Simulation summary

Formula, System, Functional, Remark, Result
Ge at the Cu(111)/Ru(0001) coincidence interface, "area per solute 0.72 nm², surface cell ratio 13:12, relative rotation 16.1°, residual Ru strain -2.7% / -2.7%", r2SCAN meta-GGA, "this method missed its lab check; an idealized interface, with no sites tried inside the Ru; the conductor would break within itself first", Rice-Wang change in the work of separation per solute atom (negative if embrittling) (solute on the Ru fracture surface) -0.52 eV; change in the work of separation per area (solute on the Ru fracture surface) -0.12 J/m²
Si segregant at the N-terminated Cu(111)/WC-type TaN(0001) coincidence interface, "1 solute per 0.66 nm², 4:3 surface unit cell match, twist angle 30°, TaN strain -0.6% and -0.6%", RPBE, "the same calculation in r2SCAN missed its lab check; an idealized interface, with no sites tried inside the TaN; the fracture surfaces are metastable", Rice-Wang change in the work of separation per solute atom (negative if embrittling) (solute on the Cu fracture surface) 0.18 eV
Cu-for-Sc substitution at the CSL interface of Al3Sc(111) and N-terminated TiN(111), "1 solute per 0.87 nm², 1:4 surface unit cell match, twist angle 0°, TiN strain -3.4% and -3.4%", DFT (PBEsol), "the same calculation in r2SCAN missed its lab check; an idealized interface, with no sites tried inside the TiN; the conductor would break within itself first", Rice-Wang change in the work of separation per solute atom (negative if embrittling) (solute on the Al3Sc fracture surface) -0.06 eV
H segregated at the Σ9 (221)[1-10] symmetric tilt grain boundary in fcc Rh, solute coverage of one atom per 0.87 nm², DFT (PBEsol), only its sign in r2SCAN was checked against measurements, Rice-Wang change in the work of separation per solute atom (negative if embrittling) (solute at its most stable site on either fracture surface) -0.49 eV
germanium impurity at the CSL Σ3 (111)[1-10] symmetric tilt boundary in face-centred cubic copper, solute coverage of one atom per 0.66 nm², RPBE, only its sign in r2SCAN was checked against measurements, Rice-Wang change in the work of separation per solute atom (negative if embrittling) (solute at its most stable site on either fracture surface) -0.64 eV
H at the coincidence interface of Rh(111) with N-terminated wurtzite AlN(000-1), "one solute atom per 0.75 nm², matched at 4:3 surface cells, rotated by 30°, AlN strained by -0.1% and -0.1%", DFT (PBEsol), "the same calculation in r2SCAN missed its lab check; an idealized interface, with no sites tried inside the AlN; includes a transfer of charge that parted faces wouldn't have", Rice-Wang change in the work of separation per solute atom (negative if embrittling) (solute on the AlN fracture surface) -2.96 eV
Ta on the Si site at the (112)[1-10] symmetric tilt grain boundary in C11b MoSi2, solute coverage of one atom per 0.82 nm², DFT (PBEsol), not checked against measurements, Rice-Wang change in the work of separation per solute atom (negative if embrittling) (solute at its most stable site on either fracture surface) 0.39 eV
Mg at the Σ5 (210)[001] symmetric tilt grain boundary in bcc Mo, one solute atom per 0.89 nm², r2SCAN meta-GGA, only its sign was checked against measurements, Rice-Wang change in the work of separation per solute atom (negative if embrittling) (solute left where the cleavage finds it) -0.69 eV; change in the work of separation per area (solute left where the cleavage finds it) -0.12 J/m²
C at the Ir(111)/Ti(0001) coincidence interface, "area per solute 1.02 nm², surface cell ratio 16:13, relative rotation 13.9°, residual Ti strain 2.7% / 2.7%", DFT (PBEsol), "the same calculation in r2SCAN missed its lab check; an idealized interface, with no sites tried inside the Ti; the interface's composition is only metastable; a lower structure may exist; the conductor would break within itself first", Rice-Wang change in the work of separation per solute atom (negative if embrittling) (solute on the Ir fracture surface) 0.20 eV
Al in place of Co at the Σ = 5 (310) symmetric tilt grain boundary (tilt axis [001]) in fluorite CoSi2, solute coverage of one atom per 0.89 nm², r2SCAN meta-GGA, not checked against measurements; the host has moments that may be an artifact; the fracture surfaces are metastable, Rice-Wang change in the work of separation per solute atom (negative if embrittling) (solute left where the cleavage finds it) -0.55 eV; change in the work of separation per area (solute left where the cleavage finds it) -0.10 J/m²; free-surface segregation energy from a substitutional site in bulk CoSi2 (negative if bound) (solute left where the cleavage finds it) -2.79 eV
S substituting for W at the coincidence interface of tetragonal WSi2(110) with Si-terminated 3C-SiC(111), "1 solute per 0.71 nm², 4:9 surface unit cell match, twist angle 0.2°, SiC strain -1.7% and -2.5%", RPBE, "the same calculation in r2SCAN missed its lab check; an idealized interface, with no sites tried inside the SiC; includes a transfer of charge that parted faces wouldn't have", Rice-Wang change in the work of separation per solute atom (negative if embrittling) (solute on the SiC fracture surface) -3.11 eV
S substituting for Al at the Σ3 (112)[1-10] symmetric tilt grain boundary in L12 Al3Sc, one solute atom per 1.64 nm², r2SCAN meta-GGA, not checked against measurements; the host has moments that may be an artifact; the cut leaves faces that lie above the crystal's plain ones, Rice-Wang change in the work of separation per solute atom (negative if embrittling) (solute at its most stable site on either fracture surface) -1.69 eV; change in the work of separation per area (solute at its most stable site on either fracture surface) -0.17 J/m²; free-surface segregation energy from a substitutional site in bulk Al3Sc (negative if bound) (solute at its most stable site on either fracture surface) -3.22 eV
substitutional P on Cu sites at the (112)[1-10] symmetric tilt grain boundary of θ-phase CuAl2, solute coverage of one atom per 0.83 nm², r2SCAN meta-GGA, not checked against measurements; the fracture surfaces are metastable, Rice-Wang change in the work of separation per solute atom (negative if embrittling) (solute left where the cleavage finds it) -1.15 eV; change in the work of separation per area (solute left where the cleavage finds it) -0.22 J/m²; free-surface segregation energy from a substitutional site in bulk CuAl2 (negative if bound) (solute left where the cleavage finds it) -1.30 eV
titanium segregated at the Mo(110)∥TiN(001) coincidence interface, "1 solute per 0.84 nm², 12:10 surface unit cell match, twist angle 26.2°, TiN strain -1.9% and -4.1%", DFT (PBEsol), "the same calculation in r2SCAN missed its lab check; an idealized interface, with no sites tried inside the TiN; the fracture surfaces are metastable", Rice-Wang change in the work of separation per solute atom (negative if embrittling) (solute on the Mo fracture surface) -0.11 eV
S in place of Ni at the Σ = 5 (210) symmetric tilt grain boundary (tilt axis [001]) in fluorite NiSi2, solute coverage of one atom per 1.30 nm², RPBE, not checked against measurements; the cut leaves faces that lie above the crystal's plain ones, Rice-Wang change in the work of separation per solute atom (negative if embrittling) (solute at its most stable site on either fracture surface) -2.22 eV
Mo(110)/BCC Ta(110) coincidence interface doped with O, "area per solute 0.63 nm², surface cell ratio 9:8, relative rotation 19.5°, residual Ta strain 1.1% / 1.1%", DFT (PBEsol), "the same calculation in r2SCAN missed its lab check; an idealized interface, with no sites tried inside the Ta; an atom of the conductor has entered the other material", Rice-Wang change in the work of separation per solute atom (negative if embrittling) (solute on the Ta fracture surface) -2.51 eV
Cl at the (10-12)[1-210] symmetric tilt grain boundary in hcp Ru, one solute atom per 0.69 nm², RPBE, only its sign in r2SCAN was checked against measurements, Rice-Wang change in the work of separation per solute atom (negative if embrittling) (solute left where the cleavage finds it) -4.25 eV
"NiAl (CsCl prototype), Σ5 (310)[001] symmetric tilt GB, Mg on Al site", solute coverage of one atom per 0.78 nm², r2SCAN meta-GGA, not checked against measurements; the host has moments that may be an artifact, Rice-Wang change in the work of separation per solute atom (negative if embrittling) (solute at its most stable site on either fracture surface) -0.64 eV; change in the work of separation per area (solute at its most stable site on either fracture surface) -0.13 J/m²; free-surface segregation energy from a substitutional site in bulk NiAl (negative if bound) (solute at its most stable site on either fracture surface) -1.02 eV
aluminum at the coincidence-lattice interface between Ru(0001) and the Ta-terminated (0001) face of WC-type TaN, "1 solute per 1.01 nm², 16:13 surface unit cell match, twist angle 13.9°, TaN strain 2.2% and 2.2%", RPBE, "the same calculation in r2SCAN missed its lab check; an idealized interface, with no sites tried inside the TaN; the conductor would break within itself first", Rice-Wang change in the work of separation per solute atom (negative if embrittling) (solute on the Ru fracture surface) -0.66 eV
Co at the Σ5 (310)[001] symmetric tilt grain boundary in bcc Nb, one solute atom per 0.86 nm², DFT (PBEsol), "only its sign in r2SCAN was checked against measurements; the two sides sheared, so it depends on the coverage", Rice-Wang change in the work of separation per solute atom (negative if embrittling) (solute left where the cleavage finds it) 0.90 eV
interstitial C at the (211) twin boundary in C11b WSi2, one solute atom per 0.85 nm², DFT (PBEsol), not checked against measurements, Rice-Wang change in the work of separation per solute atom (negative if embrittling) (solute left where the cleavage finds it) -0.69 eV
atom of chlorine replacing aluminum at the coincidence interface joining the (111) face of Al3Sc to the (0001) face of ruthenium, "one solute atom per 0.87 nm², matched at 3:13 surface cells, rotated by 16.1°, Ru strained by 2.7% and 2.7%", RPBE, "the same calculation in r2SCAN missed its lab check; an idealized interface, with no sites tried inside the Ru; the two sides sheared, so it depends on the coverage; the conductor would break within itself first", Rice-Wang change in the work of separation per solute atom (negative if embrittling) (solute on the Ru fracture surface) -1.81 eV
Zr at the CSL interface of Cu(111) with two graphene layers, "one solute atom per 0.66 nm², matched at 12:13 surface cells, rotated by 16.1°, graphene strained by -1.5% and -1.5%", RPBE+D4, "the same calculation in r2SCAN missed its lab check; an idealized interface, with no sites tried inside the graphene", Rice-Wang change in the work of separation per solute atom (negative if embrittling) (solute on the graphene fracture surface) 4.14 eV
Bi segregated at the Σ9 (221)[1-10] symmetric tilt grain boundary in fcc Al, solute coverage of one atom per 0.96 nm², DFT (PBEsol), only its sign in r2SCAN was checked against measurements, Rice-Wang change in the work of separation per solute atom (negative if embrittling) (solute left where the cleavage finds it) -0.95 eV